zirconium(III) nitride (ZrN) (space group Fm-3m, cubic), Cd diffusion via vacancies, N-site substitutional–vacancy pair, vacancy also on the N site by DFT-r2SCAN (remark: this method missed its lab check) -> activation energy for diffusion with a frozen-in vacancy concentration 3.17 eV
clean β-Si3N4(0001) slab, F atom (bonded to Si of the surface; one of 2 alike) of reacted XeF2 (split into Xe (on Si) and 2 × F (on Si)), at a coverage of 0.67/nm² by r2SCAN ΔSCF on r2SCAN+rVV10 geometries (remark: not checked against measurements; the surface is metastable, as it has a lower form; other products may be lower) -> F 1s XPS chemical shift referenced to the F atom bonded to Xe in the free XeF2 molecule -0.06 eV, initial-state component of the F 1s binding energy shift with respect to F bound to Xe in gaseous XeF2 0.23 eV, final-state relaxation contribution to the F 1s chemical shift from fluorine bonded to xenon in the free XeF2 molecule -0.29 eV
rock salt magnesium monoxide, pair made of Li on the Mg site and Na on the Mg site, charge -1, spin 1/2, about Cs symmetry, nucleus: Mg with 6 O at 2.03 to 2.14 Å, 2.03 Å from the atom with the most spin by DFT-HSE06 (remark: HSE06, which gave the structure, may spread the hole too far; the isotropic part lacks core polarization) -> ²⁵Mg A-tensor eigenvalue closest to zero 3.12 MHz, principal value of A(²⁵Mg) with the second-largest magnitude 4.52 MHz, magnesium-25 hyperfine interaction along the principal axis of strongest coupling 4.57 MHz
diamond-cubic germanium, pair made of substitutional N and substitutional Sb, at the measured lattice, charge 0, atom: Sb with 3 Ge at 2.61 to 2.62 Å and 1 N at 3.13 Å, part of the defect by PBEsol ΔSCF on r2SCAN geometries (remark: such values missed their lab check, which had only other elements; one k-point can split like atoms by about 0.3 eV) -> ΔE_B(Sb 3d) relative to Sb_Ge (q = +1) -0.89 eV
2H-aluminium nitride, pair made of Hf on the Al site and Ti on the Al site, lowest-energy configuration for each charge state by DFT-r2SCAN (remark: not checked against measurements) -> ΔV_rel (q = +1, E_F = E_V) 12.0 Å^3, charge-state +1 relaxation volume, Fermi level pinned to the conduction band edge 18.8 Å^3, strain derivative of the defect formation energy, dE_f/dε, for biaxial tension in the (001) plane, q = +1, E_F at the VBM -262 meV/%, strain derivative of the defect formation energy for uniaxial stress along [100] (tensile strain positive), charge state +1, E_F at the VBM, minimum over defect orientations -107 meV/%, maximum strain derivative of the defect formation energy over orientations, uniaxial tension along [100], charge state +1, Fermi level at the VBM -87 meV/%
the aqueous cleavage of the Ge-Si bond of Ge(SiH3)3-SiH3 (a cluster model of SiGe) by F⁻ with NH4⁺, 3 further explicit waters, etchant at 1 mol/L, its parts already together, direct path with no adduct by r2SCAN-D4/SMD//B3LYP-D4 (remark: this method missed its lab check; the change with temperature is unreliable; a lower path may exist; ωB97M-V's barriers for Ge and SiGe are far above those from measured etch rates) -> base-10 logarithm of the per-bond Eyring rate in s⁻¹ at 80 °C and a pre-associated etchant concentration of 1 mol L⁻¹ -17.7
CH3CH2I/Ru(0001) with 1.3 preadsorbed C6H5C2H5 per nm², 1.59 nm² cell, PhEt: ethylbenzene by rev-vdW-DF2 (remark: this method missed its lab check on clean surfaces; the clean surface's cell may differ in width) -> ΔE_ads relative to the clean surface (positive = weaker adsorption) 0.20 eV
bare θ-TaN(0001), ending in Ta, ordered monolayer of the carboxylic acid C9H18O2 (R-COOH → RCOO* + ½ H2, R = octyl), 5.38 molecules per nm², 2 per cell by BEEF-vdW on rev-vdW-DF2 geometries (remark: not checked against measurements) -> substrate work function before coating 5.25 eV
cobalt metal (Co) (space group Fm-3m, cubic), {100}-microfaceted close-packed step (A step) on the (111) surface, vicinal model: unreconstructed (112), single-height steps, terrace width = 5.7 Å by r2SCAN+rVV10 on rescaled PBEsol geometries (remark: such dipoles came out smaller than the few measured ones) -> electric dipole moment of one repeat length of step (positive for work function change ΔΦ < 0) 0.201 D
monoclinic zirconium(IV) oxide, Pt on the Zr site, charge -3, spin 1/2, about C1 symmetry, nucleus: Zr with 7 O at 2.08 to 2.31 Å and 1 Pt at 2.79 Å, 2.79 Å from the atom with the most spin by DFT-HSE06 (remark: hardly checked against measurements for such a metal; this charge is never the stable one; the isotropic part is numerically unsure by about 3 MHz; the isotropic part lacks core polarization) -> ⁹¹Zr hyperfine interaction tensor eigenvalue closest to zero 0.85 MHz, intermediate-magnitude principal value of the ⁹¹Zr hyperfine tensor 1.94 MHz, largest-magnitude principal value of the ⁹¹Zr hyperfine tensor 2.98 MHz
CH3CHCHN(CH3)CH3 adsorbed on Ni/Si-terminated NiSi(010) (axes b < a < c) by rev-vdW-DF2 -> adsorption zero-point energy difference, adsorbed minus free state 0.06 eV, Bader charge on the adsorbate (net) -1.11 e, adsorbate-induced work function change, one adsorbate per 1.16 nm² -0.97 eV, largest harmonic frequency of the adsorbed species 3032 cm⁻¹
SiH2I2* → SiHI2* + H* step on Si-terminated NbSi2(10-12) at a CH3 precoverage of 7.8 nm⁻², 1.53 nm² of surface per periodic cell by rev-vdW-DF2 (remark: this method missed its lab check on clean surfaces' barriers; the surface itself rearranges; the layer rearranges into a higher form than its reference, and a lower one may exist; may include a further rebuilding of the surface; any barrier to entering the layer is left out) -> transition-state energy referenced to the vapor-phase reactant 0.69 eV
a-In-Ga-O (cation ratio In:Ga = 2:1), Ga atom (bonded to 4 O; 3.23 Å from the defect) at an O vacancy with one H 2.6 Å away (charge -1; as H on metal; the missing O was bonded to 2 In and 1 Ga; the metals nearest to the vacant site are In at 1.4 Å, In at 1.9 Å, Ga at 2.2 Å, In at 3.4 Å and In at 3.4 Å) by LAK on r2SCAN geometries (remark: such values missed their lab check; a learned potential made the glass; metals trap two of the electrons, and in HSE06 such forms are almost never as stable as charge +1) -> ⁷¹Ga NMR quadrupolar coupling parameter C_Q 22.3 MHz
a-Ga-Zn-O (cation ratio Ga:Zn = 5:1), O atom (bonded to 3 Ga; 3.35 Å from the defect) at interstitial H (charge +1; as a hydroxyl; nearest metals Ga at 2.4 Å, Ga at 2.4 Å, Ga at 2.4 Å, Ga at 2.5 Å and Ga at 2.9 Å) by LAK on r2SCAN geometries (remark: such values missed their lab check; a learned potential made the glass) -> ¹⁷O quadrupole coupling constant (C_Q) 5.22 MHz
the gas-phase oxidative addition TaHCp2 + GeH4 → TaH2(GeH3)Cp2 by ωB97X-D3(BJ) -> entropy of the transition state of step 1 in the 2-step triplet path relative to the isolated reactants at 298 K and 1 bar -134.5 J/(mol K), zero-point energy contribution to the TS enthalpy, step 1 of 2, triplet path, relative to isolated reactants 2.0 kJ/mol
Cd-substituted InAlP2 (P-4m2, 12.5% of the Al sublattice, dopant concentration 1.4×10²¹ cm⁻³), ordered alloy, periodically repeated neutral dopants, lattice constants fixed at the undoped r2SCAN values, no SOC by TASK on r2SCAN geometries (remark: not checked against measurements; the band is ill-defined at some k-points; the mass is rough, as the band is strongly mixed) -> Fermi-surface band velocity as a fraction of the undoped band's, corrected for folding by the dopant superlattice 1.02
SiH3Cl* dissociation to SiH3* + Cl* on the Co/Si termination of CoSi(100), Cl-precovered at 8.5 nm⁻², 1.17 nm² of surface per periodic cell by r2SCAN+rVV10//rev-vdW-DF2 (remark: the same calculation in rev-vdW-DF2 missed its lab check on clean surfaces' barriers; the saddle has no imaginary mode on a rigid slab; the layer rearranges into a higher form than its reference, and a lower one may exist; the slab's lower magnetic state isn't used; it binds differently on the clean surface) -> E_TS(covered) − E_TS(clean), both relative to the gas phase 4.45 eV
wurtzite-type Al0.86Sc0.14N(0001) layer contacted on both sides by grounded MoSi2(110) electrodes, 8 cation planes thick, ordered alloy with zigzag chains of the rarer cation, tetragonal MoSi2 strained to fit the film, abrupt single-domain model, at the interface that the polarization points away from by r2SCAN+rVV10 (remark: not checked against measurements; the electrode is strained by up to 7.5%; an electrode reconstructed) -> distance between the film's outermost cation plane and the first electrode plane 2.60 Å, electrode rumpling (first atomic layer) 0.60 Å, net Bader charge on the half of the electrode adjacent to the interface 5.02 e/nm², average atoms-in-molecules (AIM) charge q(N) of the film's outermost nitrogen -2.22 e, greatest out-of-plane protrusion of the film's N atoms past its interfacial cation layer 0.74 Å
4H-carborundum, pair made of F on the C site and vanadium on the Si site, 4H polytype, charge +2, C1 symmetry, atom: the defect's F, with 2 Si and 1 V as neighbours by DFT-r2SCAN -> on-site force constant along the stiffest axis (all other atoms fixed) 10.3 eV/Å², second-largest eigenvalue of the single-atom Hessian (all other atoms frozen) 3.94 eV/Å², lowest eigenvalue of the single-atom Hessian (all other atoms frozen) 2.71 eV/Å²
cleavage of hydrogen from surface-bound CH3N(CH3)CH2CH2N, with CH3N(CH2)CH2CH2N and H both staying adsorbed, on Ni2Al3(10-11) terminated by aluminum by harmonic transition-state theory on rev-vdW-DF2 (remark: this method missed its lab check on barriers) -> log₁₀ of the forward rate constant k_f (s⁻¹) at 200 °C 0.3, log₁₀ of the forward rate constant k_f (s⁻¹) at 300 °C 2.5, log₁₀ of the forward rate constant k_f (s⁻¹) at 400 °C 4.1, log10(k_rev/s⁻¹) at 300 °C, per site at unit coverages -3.9
SiO2(101) (α-cristobalite, single SiOH: 4.9 nm⁻²), W atom (in F4HO2W; bonded to 4 F and O, and to O of the surface) of the adsorbed product of the step O-WF5* + H2O2 → O-WF4(OOH)* + HF (earlier: WF6 binds at O-H and loses F as HF), at a coverage of 0.61/nm² by r2SCAN on r2SCAN+rVV10 geometries (remark: the product may have lower forms) -> Bader charge on W in the ground state 3.25 e
BH3* → BH2* + H* on Ir(111) precovered with 7.8 Cl/nm², 1.03 nm² of surface per periodic cell by rev-vdW-DF2 (remark: this method missed its lab check on clean surfaces' barriers; the layer rearranges into a higher form than its reference, and a lower one may exist; an adsorbed state may be short-lived; the search may have missed a lower arrangement of the layer; the saddle is mainly another motion than the bond's breaking; further bonds break past the saddle; the top lies below the separated reactants or products) -> reverse barrier height, E_b,rev, from products at infinite separation on the surface -0.01 eV
GeSe2 glass, reaction Se-Se + HBr → Se-Br + H-Se of one molecule with one Se-Se bond, at one 2.34 Å bond picked for a low transition state and for a low product, with the attacked Se bonded to 1 Se and 1 Ge, and the leaving Se to 1 Se and 1 Ge at an angle of 101° to the bond by transition-state theory on r2SCAN+rVV10 (remark: not checked against measurements; a learned potential made the glass; other bonds change too; the highest of 2 saddles; no tunnelling or back reaction) -> log₁₀ A (pre-exponential factor A in s⁻¹, with zero-point correction, 25 °C) 13.3, decadic logarithm of the rate coefficient in s⁻¹ for a molecule in the site neighbouring the bond at 400 °C 4.7, log₁₀ A (pre-exponential factor A in s⁻¹, with zero-point correction, 400 °C) 13.2, decadic logarithm of the rate coefficient in s⁻¹ for a molecule in the site neighbouring the bond at 900 °C 8.3, log₁₀ A (pre-exponential factor A in s⁻¹, with zero-point correction, 900 °C) 13.2
the aqueous oxidation of the Si-Si bond of Si(OH)3-SiH2CH3 (a cluster model of carbon-doped silicon) by peracetic acid, 3 further explicit waters, etchant at 1 mol/L, multistep oxidation by r2SCAN-D4/SMD//B3LYP-D4 (remark: this method missed its lab check) -> G(reactant complex) − G(separated reactants) at 25 °C 17.5 kJ/mol, G(TS1) − G(separated reactants) for Si–O bond formation with H transfer at 25 °C 63.4 kJ/mol, ΔG for forming the first intermediate, an adduct, from the separate reactants at 25 °C 50.2 kJ/mol, Gibbs free energy of the second intermediate (adduct) relative to the separated reactants at 25 °C 36.8 kJ/mol, Gibbs free energy of TS3 relative to separated reactants, Si-O formation with Si-Si and O-O cleavage and H transfer, at 25 °C 32.4 kJ/mol, G(product complex) − G(separated reactants) at 25 °C -541.4 kJ/mol